First-principles data

| formula | space group | theory | result |
|---|---|---|---|
| MgCu2Zn4 | R-3m | DFT (PBEsol) | elastic constant C33 105.0 GPa; elastic constant C44 21.12 GPa; Poisson's ratio (Hill average) 0.360; longitudinal speed of sound in a polycrystal 4.027 km/s; transverse speed of sound in a polycrystal 1.882 km/s; elastic Debye temperature 263.7 K |
| Zr2SiGeO8 | I-4m2 | r2SCAN meta-GGA | elastic constant C33 456.7 GPa; elastic constant C44 97.83 GPa; Poisson's ratio (Hill average) 0.305; longitudinal speed of sound in a polycrystal 8.369 km/s; transverse speed of sound in a polycrystal 4.430 km/s; elastic Debye temperature 655.2 K |
| RhPt3Cu12 | P4/mmm | HSE06 hybrid DFT | elastic constant C33 200.6 GPa; elastic constant C44 73.40 GPa; Poisson's ratio (Hill average) 0.361 |
| Mg3La3PdIn2 | P-62m | DFT (PBEsol) | elastic constant C33 81.65 GPa; elastic constant C44 36.26 GPa; Poisson's ratio (Hill average) 0.299; longitudinal speed of sound in a polycrystal 3.840 km/s; transverse speed of sound in a polycrystal 2.057 km/s; elastic Debye temperature 230.3 K |
| VWTaC3 | P3m1 | DFT (PBEsol) | elastic constant C33 556.0 GPa; elastic constant C44 249.7 GPa; Poisson's ratio (Hill average) 0.248; longitudinal speed of sound in a polycrystal 7.092 km/s; transverse speed of sound in a polycrystal 4.107 km/s; elastic Debye temperature 629.9 K |
| In5As2Sb3 | R-3m | DFT (PBEsol) | elastic constant C33 78.93 GPa; elastic constant C44 35.71 GPa; Poisson's ratio (Hill average) 0.342; longitudinal speed of sound in a polycrystal 3.567 km/s; transverse speed of sound in a polycrystal 1.749 km/s; elastic Debye temperature 198.7 K |
| TaNiGa | P-62m | DFT (PBEsol) | elastic constant C33 268.4 GPa; elastic constant C44 125.4 GPa; Poisson's ratio (Hill average) 0.309; longitudinal speed of sound in a polycrystal 5.157 km/s; transverse speed of sound in a polycrystal 2.712 km/s; elastic Debye temperature 375.5 K |
| CaAgCu4 | I-4m2 | DFT (PBEsol) | elastic constant C33 147.4 GPa; elastic constant C44 37.34 GPa; Poisson's ratio (Hill average) 0.346; longitudinal speed of sound in a polycrystal 4.487 km/s; transverse speed of sound in a polycrystal 2.175 km/s; elastic Debye temperature 297.6 K |
| W2Mo4C5Si | P3m1 | HSE06 hybrid DFT | elastic constant C33 776.9 GPa; elastic constant C44 277.3 GPa; Poisson's ratio (Hill average) 0.240 |
| Ta2W3C5 | P-6m2 | DFT (PBEsol) | elastic constant C33 902.5 GPa; elastic constant C44 206.1 GPa; Poisson's ratio (Hill average) 0.244 |
| MnPd2O6 | P-31m | rVV10 | elastic constant C33 50.62 GPa; elastic constant C44 15.50 GPa; largest spin moment on one atom 2.538 μB; Poisson's ratio (Hill average) 0.250 |
| Y5IrZn4 | P4/mmm | DFT (PBEsol) | elastic constant C33 100.4 GPa; elastic constant C44 49.14 GPa; Poisson's ratio (Hill average) 0.288; longitudinal speed of sound in a polycrystal 4.272 km/s; transverse speed of sound in a polycrystal 2.332 km/s; elastic Debye temperature 279.2 K |
| TaIrCo | P63/mmc | HISS | elastic constant C33 610.7 GPa; elastic constant C44 143.7 GPa; Poisson's ratio (Hill average) 0.286 |
| Zr4NbGa3 | I4/mcm | DFT (PBEsol) | elastic constant C33 206.2 GPa; elastic constant C44 37.15 GPa; Poisson's ratio (Hill average) 0.311; longitudinal speed of sound in a polycrystal 5.239 km/s; transverse speed of sound in a polycrystal 2.743 km/s; elastic Debye temperature 344.2 K |
| PdAu4Ag3 | I4/mmm | DFT (PBEsol) | elastic constant C33 185.1 GPa; elastic constant C44 53.91 GPa; Poisson's ratio (Hill average) 0.393; longitudinal speed of sound in a polycrystal 3.654 km/s; transverse speed of sound in a polycrystal 1.533 km/s; elastic Debye temperature 202.8 K |
| Sr2MgZn | P4/mmm | HSE06 hybrid DFT | elastic constant C33 28.42 GPa; elastic constant C44 21.04 GPa; Poisson's ratio (Hill average) 0.234 |
| Ta2RuN3 | P-62m | DFT (PBEsol) | elastic constant C33 756.1 GPa; elastic constant C44 97.78 GPa; Poisson's ratio (Hill average) 0.367; longitudinal speed of sound in a polycrystal 6.017 km/s; transverse speed of sound in a polycrystal 2.758 km/s; elastic Debye temperature 417.7 K |
| Hg2GeSiP4 | I-4 | DFT (PBEsol) | elastic constant C33 110.0 GPa; elastic constant C44 53.91 GPa; highest zone-centre vibration of the computed cell 455.9 cm⁻¹; Poisson's ratio (Hill average) 0.281; longitudinal speed of sound in a polycrystal 4.710 km/s; transverse speed of sound in a polycrystal 2.598 km/s |
| HfZrSiGeO8 | I-4m2 | DFT (PBEsol) | elastic constant C33 463.7 GPa; elastic constant C44 94.57 GPa; highest zone-centre vibration of the computed cell 967.1 cm⁻¹; energy of mixing from Hf2SiGeO8 and Zr2SiGeO8 in the I-4m2 structure 0.268 meV/atom; Poisson's ratio (Hill average) 0.308; longitudinal speed of sound in a polycrystal 7.508 km/s |
| Ta2NbIn2Se6 | R32 | DFT (PBEsol) | elastic constant C33 88.03 GPa; elastic constant C44 22.79 GPa; Poisson's ratio (Hill average) 0.242; longitudinal speed of sound in a polycrystal 3.639 km/s; transverse speed of sound in a polycrystal 2.122 km/s; elastic Debye temperature 246.8 K |
| Zr2NiAu3Al2 | P3m1 | DFT (PBEsol) | elastic constant C33 271.2 GPa; elastic constant C44 60.50 GPa; Poisson's ratio (Hill average) 0.323 |
| La3PdGa3Ge2 | P-62m | HSE06 hybrid DFT | elastic constant C33 150.3 GPa; elastic constant C44 67.06 GPa; Poisson's ratio (Hill average) 0.288 |
| Mg3ZnIn2 | P4/mmm | DFT (PBEsol) | elastic constant C33 74.48 GPa; elastic constant C44 12.77 GPa; Poisson's ratio (Hill average) 0.327; longitudinal speed of sound in a polycrystal 3.866 km/s; transverse speed of sound in a polycrystal 1.960 km/s; elastic Debye temperature 237.9 K |
| TiTe4 | P4/mcc | DFT (PBEsol) | elastic constant C33 43.01 GPa; elastic constant C44 17.52 GPa; Poisson's ratio (Hill average) 0.241; longitudinal speed of sound in a polycrystal 3.155 km/s; transverse speed of sound in a polycrystal 1.844 km/s; elastic Debye temperature 201.2 K |